Simulation summary

formula; space group; system; functional; remark; result
alpha-Al2O3; R-3c; C on O's site, charge -1, spin 1/2, about C2 symmetry, nucleus: Al with 6 O at 1.86 to 1.96 Å, 4.67 Å from the atom with the most spin, mean of 2 alike; HSE06; -; "²⁷Al quadrupolar coupling constant 1.68 MHz; EFG asymmetry parameter η 0.16; net unpaired spin inside the atomic Voronoi polyhedron 0.004 electrons; s-orbital spin population in the atom's PAW sphere 0.001 electrons; site-projected net spin of p character (PAW sphere) 0.002 electrons; d-orbital spin population in the atom's PAW sphere 0.001 electrons"
(101) face of alpha-cristobalite SiO2 carrying 4.9 hydroxyls per square nanometre as single silanols; -; "C atom (in a molecule with no bond to the surface; bonded to 3 H and N; one of 8 alike) of intact adsorbed Sn(NMe2)4, coverage 0.61 × 10¹⁴ cm⁻²"; PBEsol ΔSCF on r²SCAN+rVV10 geometries; its lab check passed, but had no case like this; C 1s core ionization energy (relative to the vacuum level of the surface with no adsorbate, calibrated using one experimental peak) 291.64 eV
Ti replacing Al in amorphous Al2O3 between molybdenum (110) electrodes; -; distance 2.6 Å to the electrode's outermost atomic plane, interface 1, bonds to 4 O, 8.9×10¹³ cm⁻²; PBEsol; one site in one model; "defect-to-electrode electron transfer (Bader charge analysis) 0.24; Bader charge of the Ti atom 1.94 e"
gas-phase reaction PbMe4 → PbMe3 + Me; -; -; a collision-limit estimate on CCSD(T)//PBE0-D3(BJ); not checked against measurements; "upper-limit estimate of log10(k∞ / s⁻¹) at T = 200 °C -7.7; upper-limit estimate of log10(k∞ / s⁻¹) at T = 300 °C -3.1; upper-limit estimate of log10(k∞ / s⁻¹) at T = 400 °C 0.2"
amorphous SiOCN with 11% H (modelled as Si40O40N18C10H14); -; one Xe atom, at one cell's lowest site, centred 2.82 Å from the nearest atom of the undisturbed glass, closest contact Xe to H 2.84 Å; PBE0-D3(BJ) on r²SCAN+rVV10 geometries; "not checked against measurements; the glass is a bond-switching model"; solution energy E_sol (gas-phase reference, negative = bound) -0.26 eV
TiN(111), with a full layer of O in the places of the next N, and H on one O in three, carrying the product of Mo(CO)6 → Mo(CO)5* + CO; -; reaction Mo(CO)5* + H2 → MoH(CO)5* + H* (with that H on an atom that held the fragment), cell footprint 0.93 nm²; optB88-vdW//r²SCAN+rVV10; "not checked against measurements; the precursor's own reaction is doubtful; the saddle may be that of another motion"; "activation energy from the adsorbed state 0.85 eV; transition-state energy relative to the separated reactants 0.71 eV"
H3PO4-mediated Ga–O bond scission in the Ga2O3 model cluster GaF2(H2O)-OGa(OH)2(H2O) in water; -; microsolvated by 3 extra waters, 1 mol/L etchant, metal binds the entering ligand first; LC-ωPBE-D3(BJ)/SMD//B3LYP-D4; "this method missed its lab check; the change with temperature is unreliable; the metal has fewer neighbors than in many solids, so may react far more easily than its film; the metal may hold too few waters; ωB97M-V's barriers on metals are below measured ones; forms with a further bridge, which can be much lower, were left out"; "log10 of the per-bond transition state theory rate in s⁻¹ at 80 °C in 1 M etchant 6.6; log10 of the per-bond transition state theory rate in s⁻¹ at 160 °C in 1 M etchant 7.6"
single gas-phase pair of neutral Cr and Ge atoms; -; lowest-energy electronic solution found, interaction potential in units of the bare nucleus–nucleus Coulomb energy; scalar-relativistic r²SCAN; not checked against measurements; "screening function of the repulsive pair potential at 0.6 Å 0.0369; screening function of the repulsive pair potential at 0.7 Å 0.0256; screening function of the repulsive pair potential at 0.8 Å 0.0182; screening function of the repulsive pair potential at 0.9 Å 0.0129; screening function of the repulsive pair potential at 1 Å 0.00908; screening function of the repulsive pair potential at 1.1 Å 0.00631"
the reaction CH3CN* → CH2CN* + H* on Cu(111); -; -; r²SCAN+rVV10//rev-vdW-DF2; not checked against measurements; ΔEr (each adsorbed species calculated separately) 0.32 eV
surface reaction CHCHCHCHCH_ads → CHCHCHCHC_ads + H_ads on single-crystal Ir(111); -; -; RPBE//rev-vdW-DF2; not checked against measurements; ΔEr (each adsorbed species calculated separately) -0.26 eV
gaseous AlCl2(hfac); -; name: dichloro(hexafluoroacetylacetonato)aluminium; ωB97M-V//ωB97X-D3(BJ); -; "C 2p character of the orbital vacated on vertical ionization 50 %; O 2p character of the orbital vacated on vertical ionization 34 %; Cl 3p character of the orbital vacated on vertical ionization 12 %; √⟨r²⟩ of the orbital emptied upon vertical ionization 2.0 Å"
t-HfO2 (110) slab in vacuum (P42/nmc, 6 cation layers); -; 3 adsorbed H2O per face per 26 Å² surface unit cell, indices based on a 3.6 × 3.6 × 5.2 Å unit cell; r²SCAN+rVV10; "this method missed its lab check; the bare film was held to its symmetry"; E_ads per H2O on the clean slab (negative if exothermic) -1.583 eV